DFT results

## cassiterite (SnO2)
r2SCAN+rVV10 results
bulk modulus B_0: 213 GPa
experimental value: bulk modulus 212.3 GPa (cassiterite (rutile structure), 298 K, adiabatic)

## CaNi7C32O32 (R3)
r2SCAN+rVV10 results
bulk modulus B_0: 10 GPa

## Na24Er7ScBr48 (P-1, #2)
r2SCAN+rVV10 results
bulk modulus B_0: 22 GPa

## KBaNi4P4 (P4/mmm, #123)
r²SCAN results
bulk modulus B_0: 57 GPa